Computed values

crystal; symmetry; theory; result
Al8PAs5Sb2; R3m; PET-OMAD-S+D3(BJ) (machine-learned potential); "elastic stiffness constant C44 29.99 GPa; ν_VRH 0.291; Vickers hardness (empirical model) 5.005 GPa; polycrystalline longitudinal elastic wave velocity vl 5.399 km/s; shear sound speed (polycrystalline) 2.933 km/s; ΘD (elastic) 341.1 K"
SnZnSc2O6; R3; MACE-MPA-0 (machine-learned potential); "elastic stiffness constant C44 53.05 GPa; ν_VRH 0.317; polycrystalline longitudinal elastic wave velocity vl 6.606 km/s; shear sound speed (polycrystalline) 3.421 km/s; ΘD (elastic) 497.7 K"
LaCaSe2; P4/mmm; MACE-MPA-0 (machine-learned potential); "elastic stiffness constant C44 23.55 GPa; ν_VRH 0.245; polycrystalline longitudinal elastic wave velocity vl 4.447 km/s; shear sound speed (polycrystalline) 2.583 km/s; ΘD (elastic) 282.8 K"
NbNiSi; P4/nmm; MACE-MPA-0 (machine-learned potential); "elastic stiffness constant C44 105.1 GPa; ν_VRH 0.298; polycrystalline longitudinal elastic wave velocity vl 6.828 km/s; shear sound speed (polycrystalline) 3.662 km/s; ΘD (elastic) 508.2 K"